the gas-phase ion-pair formation e⁻ + SO2Br2 → SO2Br⁺ (rearranged) + Br⁻ + e⁻ | CCSD(T)//ωB97X-D3(BJ) (remark: not checked against measurements) | thermodynamic threshold (T = 0 K): 8.21 eV
CH3⁻ formation from OAc by gas-phase DEA with loss of neutral CO2, parent molecule: the neutral radical of the acetato ligand | PBE0-D3(BJ)//ωB97X-D3(BJ) (remark: not checked against measurements) | thermodynamic threshold (T = 0 K): -0.37 eV
gas-phase dissociative ionization e⁻ + AlMe3(C2H4) → AlMe2(C2H4)⁺ + CH3 + 2 e⁻ | CCSD(T)//ωB97X-D3(BJ) (remark: not checked against measurements) | thermodynamic threshold (T = 0 K): 8.97 eV
gas-phase dissociative electron attachment e⁻ + SiCpMe3 → SiMe3⁻ + Cp | ωB97M-V//ωB97X-D3(BJ) (remark: not checked against measurements) | thermodynamic threshold (T = 0 K): 2.38 eV
dissociative electron attachment to gas-phase CrO2H2 yielding CrO2H⁻ + H | B2GP-PLYP-D3(BJ)//ωB97X-D3(BJ) (remark: not checked against measurements; the double hybrid and the other functionals disagree) | thermodynamic threshold (T = 0 K): 0.32 eV
gas-phase dissociative electron attachment e⁻ + Hf(MeCp)2(OMe) → Hf(MeCp)2⁻ + OCH3 | PBE0-D3(BJ)//ωB97X-D3(BJ) (remark: not checked against measurements) | thermodynamic threshold (T = 0 K): 4.58 eV
the gas-phase dissociative electron attachment e⁻ + MeOH → CH2OH⁻ + H, parent molecule: methanol | CCSD(T)//ωB97X-D3(BJ) (remark: not checked against measurements) | thermodynamic threshold (T = 0 K): 4.27 eV
gas-phase dissociative ionization e⁻ + PCl2(OEt) → PCl2 + OEt⁺ (rearranged) + 2 e⁻ | r2SCAN-D4//ωB97X-D3(BJ) (remark: not checked against measurements) | thermodynamic threshold (T = 0 K): 9.89 eV
MnO + Cl⁺ + 2e⁻ channel in the electron ionization of gas-phase MnOCl | CCSD(T)//ωB97X-D3(BJ) (remark: not checked against measurements) | thermodynamic threshold (T = 0 K): 16.62 eV
dissociative electron capture by gaseous ScCl2I to give ScCl2 + I⁻ | r2SCAN-D4//ωB97X-D3(BJ) (remark: not checked against measurements) | thermodynamic threshold (T = 0 K): 0.80 eV
dissociative electron attachment to gas-phase MoBr2(CO)4 yielding MoBr(CO)4⁻ + Br | r2SCAN-D4//ωB97X-D3(BJ) (remark: not checked against measurements) | thermodynamic threshold (T = 0 K): -1.12 eV
gas-phase ion-pair dissociation e⁻ + GeBr2I → GeBr2⁺ + I⁻ + e⁻ | PBE0-D3(BJ)//ωB97X-D3(BJ) (remark: not checked against measurements) | thermodynamic threshold (T = 0 K): 7.61 eV
the gas-phase dissociative electron attachment e⁻ + InMe(O2CH) → In(O2CH)⁻ + CH3 | r2SCAN-D4//ωB97X-D3(BJ) (remark: not checked against measurements) | thermodynamic threshold (T = 0 K): 0.28 eV
gas-phase dissociative electron attachment e⁻ + Ge(OH)(dmamp) → Ge(dmamp) + OH⁻, dmamp: 1-dimethylamino-2-methyl-2-propoxo | B2GP-PLYP-D3(BJ)//ωB97X-D3(BJ) (remark: not checked against measurements) | thermodynamic threshold (T = 0 K): 2.71 eV
B(PH3) + Cl⁺ + 2e⁻ channel in the electron ionization of gas-phase BCl(PH3) | ωB97M-V//ωB97X-D3(BJ) (remark: not checked against measurements; a ground state's spin is unsure; the neutral has a lower form) | thermodynamic threshold (T = 0 K): 17.96 eV
the gas-phase dissociative electron attachment e⁻ + Et2S → CH3CH2SCH2CH2⁻ (as loosely held pieces) + H, parent molecule: diethyl sulfide | B2GP-PLYP-D3(BJ)//ωB97X-D3(BJ) (remark: not checked against measurements) | thermodynamic threshold (T = 0 K): 2.47 eV
dissociative electron capture by gaseous AlCl2(OH2) to give AlCl(OH2) + Cl⁻ | ωB97M-V//ωB97X-D3(BJ) (remark: not checked against measurements) | thermodynamic threshold (T = 0 K): -0.26 eV
gas-phase dissociative electron attachment e⁻ + RhCp(CO)(NCMe) → RhCp(NCMe)⁻ + CO, NCMe: acetonitrile | ωB97M-V//ωB97X-D3(BJ) (remark: not checked against measurements; spin-contaminated) | thermodynamic threshold (T = 0 K): 1.66 eV
gas-phase dissociative ionization e⁻ + HfCp(NH2)3 → HfCp(NH2)2 + NH2⁺ + 2 e⁻ | PBE0-D3(BJ)//ωB97X-D3(BJ) (remark: not checked against measurements) | thermodynamic threshold (T = 0 K): 15.32 eV
gas-phase ion-pair formation e⁻ + Ga(OEt) → Ga⁺ + OEt⁻ + e⁻ | PBE0-D3(BJ)//ωB97X-D3(BJ) (remark: not checked against measurements) | thermodynamic threshold (T = 0 K): 8.45 eV
the gas-phase dissociative ionization e⁻ + Hf(NHMe)(OMe)3 → Hf(OMe)3 + NHMe⁺ (rearranged) + 2 e⁻ | r2SCAN-D4//ωB97X-D3(BJ) (remark: not checked against measurements) | thermodynamic threshold (T = 0 K): 10.11 eV
gas-phase ion-pair formation e⁻ + GeEtCl3 → GeEtCl2⁺ + Cl⁻ + e⁻ | r2SCAN-D4//ωB97X-D3(BJ) (remark: not checked against measurements) | thermodynamic threshold (T = 0 K): 7.96 eV
gas-phase ion-pair formation e⁻ + TiF2(NMe2)2 → TiF2(NMe2)⁺ + NMe2⁻ + e⁻ | r2SCAN-D4//ωB97X-D3(BJ) (remark: not checked against measurements) | thermodynamic threshold (T = 0 K): 10.05 eV
reaction SbFBr(g) + e⁻ → SbBr⁺(g) + F(g) + 2e⁻ | ωB97M-V//ωB97X-D3(BJ) (remark: not checked against measurements) | thermodynamic threshold (T = 0 K): 12.53 eV
gas-phase dissociative electron attachment e⁻ + SiCpH2 → SiCpH⁻ (rearranged) + H | B2GP-PLYP-D3(BJ)//ωB97X-D3(BJ) (remark: not checked against measurements) | thermodynamic threshold (T = 0 K): 1.65 eV
gas-phase dissociative electron attachment e⁻ + SnCl3(acac) → SnCl2(acac)⁻ + Cl, acac: acetylacetonato | ωB97M-V//ωB97X-D3(BJ) (remark: not checked against measurements) | thermodynamic threshold (T = 0 K): 0.09 eV
gas-phase ion-pair formation e⁻ + ScCl3(OMe2) → ScCl2(OMe2)⁺ + Cl⁻ + e⁻ | PBE0-D3(BJ)//ωB97X-D3(BJ) (remark: not checked against measurements) | thermodynamic threshold (T = 0 K): 7.64 eV
gas-phase electron-impact dissociative ionization e + IrCl(CO)2 → IrCl(CO)⁺ + CO + 2e | ωB97M-V//ωB97X-D3(BJ) (remark: not checked against measurements) | thermodynamic threshold (T = 0 K): 11.46 eV
CF3⁻ formation from CF3CF2CH3 by gas-phase DEA with loss of neutral CH3CF2, parent molecule: 1,1,1,2,2-pentafluoropropane | CCSD(T)//ωB97X-D3(BJ) (remark: not checked against measurements) | thermodynamic threshold (T = 0 K): 2.39 eV
gas-phase dissociative electron attachment e⁻ + iPr-fmd → (CH3)2CHNCHNC(CH3)2 + H⁻, parent molecule: the neutral radical of the N,N'-diisopropylformamidinato ligand | CCSD(T)//ωB97X-D3(BJ) (remark: not checked against measurements) | thermodynamic threshold (T = 0 K): 0.68 eV
dissociative electron attachment to gas-phase MoCl5(AsH3) yielding MoCl4(AsH3)⁻ + Cl | r2SCAN-D4//ωB97X-D3(BJ) (remark: not checked against measurements) | thermodynamic threshold (T = 0 K): -0.58 eV
dissociative electron attachment to gas-phase ReO2Cl yielding ReO2⁻ + Cl | ωB97M-V//ωB97X-D3(BJ) (remark: not checked against measurements) | thermodynamic threshold (T = 0 K): 2.17 eV